DFT results

reaction RhCp(CO)2* → Rh(CO)2* + (Cp)* on Rh(211) precovered with 11.2 H per nm², 1.78 nm² cell by r2SCAN+rVV10//rev-vdW-DF2 (remark: the same calculation in rev-vdW-DF2 missed its lab check on clean surfaces' barriers; an adsorbate's ring lies on the surface, and has nearly left its metal; only an estimate, as no saddle converged; the slab's lower magnetic state isn't used) → activation energy (Ea) relative to the adsorbed reactant state 0.76 eV
the reaction N2O* → NO* + N* on Ru(0001) precovered with 1.3 hfac per nm², 1.59 nm² cell, hfac: hexafluoroacetylacetonate by optB88-vdW//rev-vdW-DF2 (remark: the same calculation in rev-vdW-DF2 missed its lab check on clean surfaces' barriers) → activation energy (Ea) relative to the adsorbed reactant state 0.08 eV, Ea of the reverse step, with the products adsorbed apart as the reference 2.39 eV, TS energy vs. gas-phase reactant -1.10 eV
CH3OH* dissociation to CH3O* and H* on the Ir(111) surface at a Cp precoverage of 1.9 nm⁻², 1.61 nm² cell by RPBE//rev-vdW-DF2 (remark: the layer has a lower arrangement that the search missed) → activation energy (Ea) relative to the adsorbed reactant state 0.95 eV, Ea of the reverse step, with the products adsorbed apart as the reference 0.53 eV
CH3OH(ads) → CH3(ads) + OH(ads) on Cl-covered Mo(321), initial Cl coverage 7.2 atoms nm⁻², 1.11 nm² cell by optB88-vdW//rev-vdW-DF2 (remark: the same calculation in rev-vdW-DF2 missed its lab check on clean surfaces' barriers) → activation energy (Ea) relative to the adsorbed reactant state 0.92 eV, Ea of the reverse step, with the products adsorbed apart as the reference 2.37 eV, transition-state energy relative to that on the clean surface, both referenced to the gas phase 0.23 eV